With r²SCAN, we obtain for one impact of a neutral 50 eV Ar atom on bare Mo(110) (incident along the normal, aimed at a point 0.1 Å from the highest Mo atom, on a line that passes 0.10 Å from Mo at the top and 1.47 Å from Mo 2.1 Å below the top, slab at 0 K, at the moment of the greatest force on the projectile) (remark: not checked against measurements; one trajectory, not a mean) an E_pot − E_pot(slab at rest, projectile at ∞) of 36.24 eV.